Simulation summary

Measurements on unstrained Mn3Ge (D0_22, I4/mmm) find a saturation moment per atom of 0.23 μB (298 K, composition Mn3.4Ge). DFT (r2SCAN) gives L12 Mn3Ge in Pm-3m (-0.8% biaxial strain in the (111) plane) a net magnetization of 2.34 μB/atom.

hybrid DFT (HSE06) predicts that tetragonal MgPb₃S₄ in P4/mmm (+3% (001) biaxial strain) has a lattice constant a of 4.260 Å, a unit cell dimension c of 11.47 Å, a density ρ of 6.176 g/cm3, a mean NN distance of 2.734 Å, a d_min(Mg–first shell) of 2.558 Å and a maximum distance from Mg to its first-shell neighbors of 3.012 Å.

MACE-MPA-0 (machine-learned potential) gives Sc2TaNbO8 in Pnc2 (+2.4% biaxial strain in the (001) plane) an E_strain of 13.82 meV atom⁻¹ and a ⟨σ_∥⟩ (tension positive) of 7.583 GPa.

DFT (PBEsol) predicts that cubic InNi₆O₈ in Fm-3m has an E_f of -1.03 eV per atom.

hybrid DFT (HSE06) predicts that cubic TaTiBa₂O₆ in Fm-3m (under 3 GPa pressure) has a calculated bandgap energy of 0.00 eV.

SevenNet-l3i5 (machine-learned potential) gives tetragonal TaCs₂Br₄I₂ in I4/mmm a polycrystalline shear modulus in the Voigt-Reuss-Hill approximation of 3.22 GPa, a Hill Young's modulus E_H of 8.53 GPa, a stiffness matrix element C11 of 12.85 GPa, a stiffness matrix element C12 of 5.78 GPa, a stiffness matrix element C13 of 6.51 GPa and a stiffness matrix element C33 of 10.47 GPa.

DFT (r2SCAN) gives Au2CuSn in Fm-3m a volume per atom of 17.7 Å3/atom.

hybrid DFT (HSE06) predicts that FeAsO4 in C2 has a net magnetization of 0.00 μB/atom.